DFT results

Al [P6/mmm, #191]
functional: r²SCAN
crystal density: 2.720 g/cm³
mean nearest-neighbor separation: 2.670 Å
lattice parameter along the a axis: 4.551 Å
lattice constant c: 2.755 Å
d_avg (Al site to first-shell neighbours): 2.829 Å
experiment: Al (Fm-3m): density 2.699 g/cm³ (298 K, hard drawn)